Cu<sub>2</sub>ZnGeO<sub>4</sub> in P2/c; r2SCAN; bulk modulus B: 159 GPa
Mg13Cd4Al12 in I-43m; r2SCAN; bulk modulus B: 55 GPa
Bi2Mg6O9 in P-3; r2SCAN; bulk modulus B: 31 GPa
V<sub>2</sub>F<sub>9</sub> in Cc; r2SCAN+U+rVV10; bulk modulus B: 24 GPa
ZrMnAl in Cmcm; r2SCAN; bulk modulus B: 99 GPa
CsMgBi in P4/nmm; r2SCAN+rVV10; bulk modulus B: 20 GPa
Cu2FeS3 in Pnma; r2SCAN; bulk modulus B: 71 GPa
CaTh(PO<sub>4</sub>)<sub>2</sub> in Pnma; r2SCAN; bulk modulus B: 91 GPa
SrLa<sub>6</sub>Al<sub>2</sub>ThN<sub>6</sub> in Amm2; r2SCAN; bulk modulus B: 78 GPa
Rb<sub>3</sub>Ba<sub>10</sub>Cu<sub>2</sub>Nb<sub>15</sub>O<sub>50</sub> in P2/m; r2SCAN; bulk modulus B: 81 GPa
Hg<sub>5</sub>Cd<sub>31</sub>Te<sub>28</sub>Se<sub>8</sub> in P-4m2; r2SCAN+rVV10; bulk modulus B: 42 GPa
Hf3Si2N6 in P63/mmc; r2SCAN; bulk modulus B: 271 GPa
Ta4MnSi3 in I4/mcm; r2SCAN; bulk modulus B: 210 GPa
Y3TaN4 in Cmmm; r2SCAN; bulk modulus B: 209 GPa
Er4BiSb3 in Pm-3m; r2SCAN; bulk modulus B: 65 GPa
Ti<sub>2</sub>TaSi<sub>2</sub> in P4/mbm; r2SCAN; bulk modulus B: 175 GPa